DFT results

Task: estimate the PBEsol result for CHfV$_2$ (space group Cmmm).
Answer: formation energy -0.38 eV per atom

Task: estimate the vdW-DF-cx result for AuBr$_7$PbSn (space group P1) (remark: doubtful: it includes the strain energy of another functional's geometry).
Answer: formation energy -0.82 eV per atom

Task: estimate the PBEsol result for HgCrF6 (space group R-3).
Answer: formation energy -2.06 eV per atom

Q: What does PBEsol give for Ag$_3$In$_2$PdZr$_2$ (space group P-4m2)?
A: The formation energy is -0.34 eV per atom.

Q: What does LDA give for Zr2S (space group P-3m1)?
A: The formation energy is -1.27 eV per atom.

Q: What does AM05 give for Ag$_3$Mg$_3$Pd$_2$ (space group P-62m)?
A: The formation energy is -0.34 eV per atom.

Task: estimate the PBEsol result for AlF$_6$Rh (space group R-3).
Answer: formation energy -2.49 eV per atom

Task: estimate the GAM result for SrZrAg2Zn2 (space group P-3m1).
Answer: formation energy 0.06 eV per atom

Q: What does LDA give for CdZn2Te3 (space group P31m) (remark: doubtful: it includes the strain energy of another functional's geometry)?
A: The formation energy is -0.35 eV per atom.

Q: What does PET-OMAD-S (machine-learned potential) give for Ga$_2$MgSc$_3$ (space group P4/mmm)?
A: The formation energy is -0.45 eV per atom.

Q: What does r2SCAN give for LiCuS (space group P63/mmc)?
A: The formation energy is -0.82 eV per atom.

Task: estimate the MS-PBEl result for Se$_4$SnTi (space group P-3m1) (remark: doubtful: it includes the strain energy of another functional's geometry).
Answer: formation energy -0.69 eV per atom

Q: What does PBEsol give for Al$_3$Cu$_3$Pt$_2$ (space group P-62m)?
A: The formation energy is -0.53 eV per atom.

Q: What does HSE06 give for NbRu3 (space group P63/mmc)?
A: The formation energy is -0.20 eV per atom.

Q: What does MS-B86bl give for Au$_2$BaPd$_3$ (space group P6/mmm)?
A: The formation energy is -0.48 eV per atom.

Task: estimate the r2SCAN result for BeCdGeO$_4$ (space group I-4).
Answer: formation energy -2.02 eV per atom